| Crystal | Symmetry | Case | Theory | Remark | Result |
|---|---|---|---|---|---|
| HfZrO4 | Pc | Si on Hf's site next to a vacancy of O, polar orthorhombic phase, Hf and Zr in alternate (001) planes, charge -1, spin 1/2, on the O site with 2 Hf and 1 Zr at a mean 2.11 Å, about C1 symmetry | HSE06 | - | integrated spin density summed over all Hf sites 0.08 electrons; integrated spin density summed over all O sites 0.31 electrons; integrated spin density summed over all Si sites 0.47 electrons; integrated spin density summed over all Zr sites 0.14 electrons |
| monoclinic HfO2 | P21/c | In on Hf's site next to La on Hf's site, charge -1, spin 1/2, about C1 symmetry | HSE06 | this charge is never the stable one | integrated spin density summed over all Hf sites -0.02 electrons; integrated spin density summed over all In sites -0.01 electrons; integrated spin density summed over all La sites 0.02 electrons; integrated spin density summed over all O sites 1.00 electrons |